We ran HISS on Si on Al's site in alpha-Al2O3 [R-3c] (net spin 1 μB at charge -2 and 0 μB at charge -3) (remark: such values missed their lab check) and found that its E(q = -2, Req of q = -3) − E(q = -2, Req of q = -2) is 2.74 eV and its E(q = -3, Req of q = -2) − E(q = -3, Req of q = -3) is 1.97 eV.
We ran HSE06 on In on Si's site next to interstitial Ni in diamond cubic Si [Fd-3m] (net spin 0 μB at charge +1 and 1 μB at charge 0) (remark: such values missed their lab check) and found that its E(q = +1, Req of q = 0) − E(q = +1, Req of q = +1) is 0.11 eV, its dimensionless Huang–Rhys coupling constant S for the defect relaxing in charge state +1 from its charge 0 geometry is 4.8, its effective vibrational energy ħΩ of the charge +1 state along the +1/0 configuration coordinate is 23 meV, its E(q = 0, Req of q = +1) − E(q = 0, Req of q = 0) is 0.11 eV, its dimensionless Huang–Rhys coupling constant S for the defect relaxing in charge state 0 from its charge +1 geometry is 4.8 and its effective vibrational energy ħΩ of the charge 0 state along the +1/0 configuration coordinate is 23 meV.